DFT-r2SCAN predicts that interstitial S (S_i) in Mo2C (Pbcn) (another low-lying site, S displaces C and occupies its site, adjacent to 6 Mo (host C off the lattice sites), 0.06 Å from the nearest ideal C site) has a shortest S-Mo distance of 2.25 Å.